First-principles data

Compound & Space group & Case & Method & Remark & Result \\
\hline
Ag2NaRbTe2 & P-3m1 & - & PET-MAD-S 1.6 (machine-learned potential) & - & K_0 26 GPa \\
HgBeSi2As4 & I-4 & - & HSE12s & - & computed smallest direct gap 1.879 eV; harmonic average of the effective mass of holes over crystal directions 0.204 m₀ \\
FeMn3Ti4 & P4/mmm & +3% biaxial strain in the (100) plane, other dimensions held & PET-OMat-S (machine-learned potential) & - & E(ε) − E(0) 25.61 meV atom⁻¹; avg. in-plane stress (+ = tension) 9.646 GPa \\
InPu2Ge & P4/mmm & - & DFT-PBEsol & not the ground state; doubtful & formation enthalpy -0.46 eV per atom \\
CoCr & P4/mmm & - & DFT-r2SCAN & - & density of states within about 0.2 eV of the Fermi energy 0.690 states/eV per atom; average Fermi velocity 4.450 10⁵ m/s \\
C3H5N3O8 & Cmc21 & -0.5% biaxial strain in the (001) plane & HSE06+D3(BJ) & - & computed smallest direct gap 5.626 eV \\
Lu3Ta2N5O2 & I4/mmm & - & DFT-r2SCAN & - & harmonic average of the effective mass of holes over crystal directions 0.859 m₀ \\
Cu7Co3 & Cm & - & DFT-HSE06 & - & computed E_g 0.00 eV \\